Simulation summary

Task: estimate the MS2 result for Ba2Ga2GeSb6Sn (space group Pm) (remark: doubtful: it includes the strain energy of another functional's geometry).
Answer: excess enthalpy over a mechanical mixture of P21/m BaGaSnSb3 and P21/m BaGaGeSb3 2.088 meV atom⁻¹